Simulation summary

Within DFT (r2SCAN), the (110) PtRh₄Ta₅ surface (P4/mmm) (4.0 Å film) is found to have a density of states within about 0.2 eV of the Fermi level of 0.877 states/eV per atom.
Within DFT (LDA), AuPdSn₂Sr (P4/nmm) is found to have a density of states within about 0.2 eV of the Fermi level of 0.429 states/eV per atom.
A sheet of F₃OW (Cmcm) (2 layers) was studied in hybrid DFT (HSE06), where its density of states within about 0.2 eV of the Fermi level equals 0.445 states/eV per atom.
the (010) Al₃Au₂Hf₂IrZr surface (Amm2) (11.6 Å film) was studied in DFT (PBEsol), where its density of states within about 0.2 eV of the Fermi level equals 0.558 states/eV per atom.
GaGeLaPd₂ (P4/nmm) was studied in r2SCAN+rVV10, where its density of states within about 0.2 eV of the Fermi level equals 0.604 states/eV per atom.
Within hybrid DFT (HSE06), the (110) AgO₈Pd₄ surface (C2/m) (15.6 Å film) is found to have a density of states within about 0.2 eV of the Fermi level of 0.293 states/eV per atom.
Within DFT (r2SCAN), the (110) CuHfInPd surface (F-43m) (9.1 Å film) is found to have a density of states within about 0.2 eV of the Fermi level of 0.530 states/eV per atom.
Within DFT (PBEsol), a (110) film of Au₃Pt (about 8 Å thick ({100} on the underlying cubic axes)) is found to have a density of states within about 0.2 eV of the Fermi level of 0.448 states/eV per atom.
Within WC, the (110) AlNb₂Ru₃ surface (P4/mmm) (4.4 Å film) is found to have a density of states within about 0.2 eV of the Fermi level of 0.831 states/eV per atom.
Within MS-B86bl, ordered Ta₀.₅Nb₀.₅Au (Cmm2) is found to have a density of states within about 0.2 eV of the Fermi level of 0.750 states/eV per atom and a mean Fermi velocity of 4.809 10⁵ m/s.
the (110) GaMn₂W surface (Fm-3m) (8.3 Å film) was studied in DFT (r2SCAN), where its density of states within about 0.2 eV of the Fermi level equals 0.550 states/eV per atom, its spin polarisation near the Fermi level equals 6.91 % and its largest spin moment on one atom equals 3.741 μB.
A (010) film of AlTi₂ (about 9 Å thick, with In for the outermost Al) was studied in DFT (PBEsol), where its density of states within about 0.2 eV of the Fermi level equals 1.237 states/eV per atom, its spin polarisation near the Fermi level equals 1.58 % and its largest spin moment on one atom equals 0.252 μB.
the (10-10) AuCu₂Mg₃Y₃ surface (P-62m) (12.8 Å film) was studied in DFT (PBEsol), where its density of states within about 0.2 eV of the Fermi level equals 0.895 states/eV per atom.
Within DFT (PBEsol), the (010) surface of W7Ag (Cmmm) (8.9 Å film) is found to have a density of states within about 0.2 eV of the Fermi level of 0.724 states/eV per atom.
Within SG4, a (101) film of GaHf₂Ni₂ (about 12 Å thick (on the ordered crystal's own axes), with Pt for the outermost Ni) is found to have a density of states within about 0.2 eV of the Fermi level of 0.682 states/eV per atom.
Within DFT (r2SCAN), a (101) film of SiW (about 11 Å thick, with Al for the outermost Si) is found to have a density of states within about 0.2 eV of the Fermi level of 0.446 states/eV per atom.